Computed values

Compound & Symmetry & System & Method & Result & lab value \\
\hline
Ga$_2$Au & Fm$\bar{3}$m, no. 225 & - & PBE & density of states within about 0.2 eV of the Fermi level 0.328 states/eV per atom; mean Fermi velocity 11.13 10⁵ m/s & - \\
SnCuO$_2$ & P4mm, no. 99 & +3% equibiaxial strain in (001) & r2SCAN+rVV10 & density of states within about 0.2 eV of the Fermi level 0.472 states/eV per atom; mean Fermi velocity 3.272 10⁵ m/s & - \\
GeInSbSe4 & R3m & - & revPBE+D3(BJ) & density of states within about 0.2 eV of the Fermi level 0.356 states/eV per atom & - \\
RuTaCN & P4/mmm, no. 123 & in the TaNbCN lattice & r2SCAN+rVV10 & density of states within about 0.2 eV of the Fermi level 0.696 states/eV per atom; mean Fermi velocity 3.642 10⁵ m/s & - \\
SnCd$_3$Pt$_3$Sb & Pmm2, no. 25 & in the Pt$_3$Zn$_3$SnSb lattice & PBE & density of states within about 0.2 eV of the Fermi level 0.302 states/eV per atom & - \\
NiSi & Pmmn & - & r²SCAN & density of states within about 0.2 eV of the Fermi level 0.255 states/eV per atom; mean Fermi velocity 6.116 10⁵ m/s; shear modulus (Hill average) 78.88 GPa; Young's modulus (Hill average) 207.2 GPa; energy relative to the P213 structure -46.93 meV/atom; Poisson's ratio (Hill average) 0.314 & NiSi (Pnma): Young's modulus 132 GPa (average in polycrystalline thin film) \\
NiCo$_3$Fe$_4$ & P4/mmm, no. 123 & - & PBE & density of states within about 0.2 eV of the Fermi level 0.992 states/eV per atom; spin polarisation near the Fermi level -71.28 %; largest spin moment on one atom 2.738 μB & - \\
Sn$_4$Pt & Ccce, no. 68 & -0.75% equibiaxial strain in (001) & AM05 & density of states within about 0.2 eV of the Fermi level 0.294 states/eV per atom; energy relative to the unstrained cell 1.221 meV/atom; mean in-plane stress, positive in tension -1.145 GPa & - \\